MoO2 (space group Fm-3m) by BLYP (remark: doubtful: it includes the strain energy of another functional's geometry) -> structural energy difference relative to the Pa$\bar{3}$ form 27.55 meV per atom